Computed values

Calculations on Hg2SnS4 in I-4 with r²SCAN yield a formation energy from the elements of -0.3 eV per atom.
Calculations on RbAuO₂ in Cmcm with r2SCANh yield a formation energy from the elements of -0.8 eV per atom.
Measurements on Sc2O3 (Ia-3) find a formation enthalpy of -3.9604 eV/atom. With GGA-PBE, we obtain for scandia in C2/m a formation energy from the elements of -3.4 eV per atom.
With r2SCAN+U, we obtain for RbCoFe3O7 in P3 a formation energy from the elements of -1.5 eV per atom.
Calculations on BaMn₂SnBi in P4/nmm with r²SCAN yield a formation energy from the elements of -0.5 eV per atom.
With r2SCAN+rVV10, we obtain for HgAsP in R3 a formation energy from the elements of 0.1 eV per atom.
With r²SCAN, we obtain for CeNiSi₂ in Cmcm a formation energy from the elements of -0.8 eV per atom.
With r²SCAN, we obtain for Sc₂TiSi in I4̄ a formation energy from the elements of -0.5 eV per atom.